Computed values

* Au_2 on monolayer h-BN, lowest-energy structure lying parallel to the surface: r2SCAN+rVV10 d_min(Au-Au) in the cluster 2.49 Å, minimum distance to surface N atoms 3.06 Å, Q_Bader of the cluster -0.01 e, net spin magnetisation of the cluster by Hirshfeld partitioning 0.0 μB, binding energy of the cluster to the surface, relative to the free cluster in the same frozen geometry (positive if bound) 0.49 eV
* Au_2 cluster on the clean Ta-terminated θ-TaN(0001) surface, most stable isomer not lying flat on the surface: DFT (PBEsol) (remark: the heaped form may be barely stable, or a saddle) d_min(Au-Au) in the cluster 2.50 Å, minimum distance to surface Ta atoms 2.69 Å, Q_Bader of the cluster -0.88 e, net spin magnetisation of the cluster by Hirshfeld partitioning 0.0 μB, binding energy of the cluster to the surface, relative to the free cluster in the same frozen geometry (positive if bound) 4.06 eV